DFT results

We ran PBEsol on HSE06 geometries on a substitutional copper impurity at the silicon site (CuSi) in 4H-carborundum [P63mc] (4H polytype, charge +1, spin 1, on the hexagonal site of Si, about C1 symmetry, nucleus: Si with 4 C at 1.88 to 1.89 Å, 1.88 Å from the atom with the most spin) (remark: the isotropic part lacks core polarization) and found that its isotropic hyperfine interaction with the ²⁹Si nucleus is 6.45 MHz and its axial component b of the ²⁹Si hyperfine tensor (A∥ = a + 2b) is -0.29 MHz. When C on Si's site next to P on Si's site in β-Si3N4 [P63/m] (charge 0, spin 1/2, about C1 symmetry, nucleus: Si with 4 N at 1.73 to 1.77 Å, 3.0 Å from the atom with the most spin) is calculated with HSE06 (remark: the isotropic part lacks core polarization), the isotropic hyperfine interaction with the ²⁹Si nucleus is -73.0 MHz and the axial component b of the ²⁹Si hyperfine tensor (A∥ = a + 2b) is -4.01 MHz. We ran PBEsol on HSE06 geometries on C on O's site next to Sn on Si's site in alpha-quartz SiO2 [P3221] (charge +1, spin 1/2, about C1 symmetry, nucleus: Si with 4 O at 1.59 to 1.70 Å, 2.93 Å from the atom with the most spin) (remark: this charge is never the stable one; the isotropic part lacks core polarization) and found that its isotropic hyperfine interaction with the ²⁹Si nucleus is -26.0 MHz and its axial component b of the ²⁹Si hyperfine tensor (A∥ = a + 2b) is -2.08 MHz. When the vacancy-lithium pair (V(Si)–Li(i)) in diamond cubic elemental silicon [Fd-3m] (charge +1, spin 1, about Cs symmetry, nucleus: Si with 3 Si at 2.31 to 2.35 Å and 1 Li at 2.46 Å, with the most spin, mean of 2 alike) is calculated with HSE06 (remark: the isotropic part lacks core polarization), the isotropic hyperfine interaction with the ²⁹Si nucleus is -42.0 MHz and the axial component b of the ²⁹Si hyperfine tensor (A∥ = a + 2b) is -25.0 MHz. When the vacancy-fluorine pair (V(Ge)–F(i)) in zinc-blende GeSi (an ordered alloy, charge -2, spin 1/2, about Cs symmetry, nucleus: Si with 4 Ge at 2.40 Å, 6.13 Å from the atom with the most spin, mean of 2 alike) is calculated with HSE06 (remark: the isotropic part lacks core polarization), the isotropic hyperfine interaction with the ²⁹Si nucleus is -11.2 MHz and the axial component b of the ²⁹Si hyperfine tensor (A∥ = a + 2b) is -1.21 MHz. When a substitutional boron impurity at the silicon site (BSi) in sinoite (disilicon dinitride oxide) (charge +1, spin 1, about C1 symmetry, nucleus: Si with 1 O at 1.61 Å and 3 N at 1.69 to 1.80 Å, 4.28 Å from the atom with the most spin) is calculated with DD-PBE0 on HSE06 geometries (remark: the isotropic part lacks core polarization), the isotropic hyperfine interaction with the ²⁹Si nucleus is 13.1 MHz and the axial component b of the ²⁹Si hyperfine tensor (A∥ = a + 2b) is -0.11 MHz. We ran HSE06 on the carbon-silicon pair (CO–SiHf) in monoclinic hafnium dioxide (charge +1, spin 1/2, on the O site with 4 Hf at a mean 2.20 Å, about C1 symmetry, nucleus: Si with 3 O at 1.64 to 1.67 Å and 1 C at 1.85 Å, part of the defect, 1.85 Å from the atom with the most spin) (remark: this charge is never the stable one; the isotropic part lacks core polarization) and found that its isotropic hyperfine interaction with the ²⁹Si nucleus is 42.1 MHz and its axial component b of the ²⁹Si hyperfine tensor (A∥ = a + 2b) is -3.33 MHz.